Simulation summary

[harmonic transition-state theory on r2SCAN+rVV10//rev-vdW-DF2] HCHO* → CH2* + O* on Rh(111) precovered with 6.0 Cl/nm², supercell area of 1.01 nm² (remark: the same calculation in rev-vdW-DF2 missed its lab check on clean surfaces' barriers; the slab's lower magnetic state isn't used): 200 °C forward rate constant, log10(k/s⁻¹) = -2.1, 300 °C forward rate constant, log10(k/s⁻¹) = 0.3, 400 °C forward rate constant, log10(k/s⁻¹) = 2.1, log10 of the reverse reaction rate per site in s⁻¹ at unit coverages and 300 °C = 2.2, log10(sr) at 300 °C, with sr the reactive sticking coefficient without blocking by the layer = -9.1
[harmonic transition-state theory on rev-vdW-DF2] the reaction Ru(PhEt)(chd)* → Ru(cyclo[C(CHCH3)CHCHCHCHCH])(chd)* + H* on Ru(0001) precovered with 7.5 CO per nm², 1.59 nm² cell, PhEt: ethylbenzene, chd: 1,3-cyclohexadiene (remark: this method missed its lab check on clean surfaces' barriers; the barrier may be too high, as the path starts above the reactants' lowest state; may be too fast, as any rise to the separated fragments isn't counted): 200 °C forward rate constant, log10(k/s⁻¹) = 9.4, 300 °C forward rate constant, log10(k/s⁻¹) = 10.1, 400 °C forward rate constant, log10(k/s⁻¹) = 10.6
[harmonic transition-state theory on optB88-vdW//rev-vdW-DF2] reaction Al(CH3CH(CH2)CH3)3I* + ZrI3* → Al(CH3CH(CH2)CH3)2I* + Zr(CH3CH(CH2)CH3)I3* on Al-terminated D023-ZrAl3(110) (remark: the same calculation in rev-vdW-DF2 missed its lab check on barriers; an adsorbate has partly split): log10 of the site-normalized forward rate constant in s⁻¹ at unit coverages, 200 °C = -1.6, log10 of the site-normalized forward rate constant in s⁻¹ at unit coverages, 300 °C = 0.6, log10 of the site-normalized forward rate constant in s⁻¹ at unit coverages, 400 °C = 2.2
[harmonic transition-state theory on optB88-vdW//rev-vdW-DF2] reaction Ti(N(CH3)2)3(Cp)* → Ti(N(CH3)2)2(Cp)* + N(CH3)2* on Si-terminated C54-TiSi2(111) precovered with 17.6 Ti per nm², supercell area of 1.82 nm² (remark: the same calculation in rev-vdW-DF2 missed its lab check on clean surfaces' barriers; the program warned about an electronic state; an adsorbed state may be short-lived; the surface itself rearranges; may be too fast, as any rise to the separated fragments isn't counted): 200 °C forward rate constant, log10(k/s⁻¹) = 6.7, 300 °C forward rate constant, log10(k/s⁻¹) = 7.7, 400 °C forward rate constant, log10(k/s⁻¹) = 8.4
[harmonic transition-state theory on RPBE//rev-vdW-DF2] dissociation of adsorbed CH3N(CH3)CH2C(CH3)O into CH3CCH2N(CH3)CH3* and O* on Al-terminated Ni2Al3(10-11) (remark: the barrier may be far too high, as the path may not begin at the reactant's lowest pose): 200 °C forward rate constant, log10(k/s⁻¹) = 1.9, 300 °C forward rate constant, log10(k/s⁻¹) = 3.9, 400 °C forward rate constant, log10(k/s⁻¹) = 5.4, log10 of the reverse reaction rate per site in s⁻¹ at unit coverages and 300 °C = -8.6, log10 of the fraction of gas-phase collisions with the surface that lead to reaction at 300 °C = -1.9
[harmonic transition-state theory on optB88-vdW//rev-vdW-DF2] SiH3N(CH3)2* dissociation to N(CH3)2* + SiH3* on Si-precovered CoSi(100) (Co/Si termination, 13.7 Si adatoms nm⁻²), supercell area of 1.17 nm² (remark: the same calculation in rev-vdW-DF2 missed its lab check on clean surfaces' barriers; may be too fast, as any rise to the separated fragments isn't counted): 200 °C forward rate constant, log10(k/s⁻¹) = 7.7, 300 °C forward rate constant, log10(k/s⁻¹) = 8.6, 400 °C forward rate constant, log10(k/s⁻¹) = 9.2, log10 of the fraction of gas-phase collisions with the surface that lead to reaction at 300 °C = -1.3
[harmonic transition-state theory on rev-vdW-DF2] CH3CCHC* → CH2CCHC* + H*, Al/Cu-terminated θ-CuAl2(101) (remark: this method missed its lab check on barriers): 200 °C forward rate constant, log10(k/s⁻¹) = -1.5, 300 °C forward rate constant, log10(k/s⁻¹) = 1.0, 400 °C forward rate constant, log10(k/s⁻¹) = 2.8, log10 of the reverse reaction rate per site in s⁻¹ at unit coverages and 300 °C = 6.3
[harmonic transition-state theory on rev-vdW-DF2] H–P bond scission of PH* to H* + P* over the Co/Si termination of CoSi2(110) (remark: this method missed its lab check on barriers): 200 °C forward rate constant, log10(k/s⁻¹) = 11.4, 300 °C forward rate constant, log10(k/s⁻¹) = 11.8, 400 °C forward rate constant, log10(k/s⁻¹) = 12.0, log10 of the reverse reaction rate per site in s⁻¹ at unit coverages and 300 °C = 8.5